First-principles data

| crystal | symmetry | system | method | result |
|---|---|---|---|---|
| cubic Ti3ScN4 | Pm-3m, No. 221 | spin-orbit: if heavy | phonons alone in r2SCAN, at 300 K | phonon-limited resistivity at 300 K in r2SCAN, with any correction for spin-orbit coupling 18.77 μΩ cm; mean free path of electrons at 300 K in r2SCAN, with any correction for spin-orbit coupling 4.2 nm |
| trigonal Al6Sb4O15 | P3, No. 143 | - | DFT-r2SCAN | volume 13.5 Å³ per atom |